HSE06 ΔSCF on r2SCAN+rVV10 geometries gives a surface Ga atom (bonded to 3 O, and to F of the adsorbate; 1.5 Å below the adsorbate-free surface's top heavy atom) beside reacted NF3 (split into FNO (with O from the slab, with no bond to the surface), F (on Ga and Zn) and F (on Ga)) on a-InGaZnO<sub>4</sub> functionalized with OH at 6.9 groups/nm² (coverage 0.86 × 10¹⁴ cm⁻²) (remark: its lab check passed, but had no case like this; one small patch, and a learned potential made the glass; the surface is metastable, as it has a lower form; its calibration, in a metal, may not carry over; other products may be lower) a core-level Ga 2p3/2 binding energy (from the vacuum level of the adsorbate-free surface, calibrated to one measured line) of 1122.66 eV.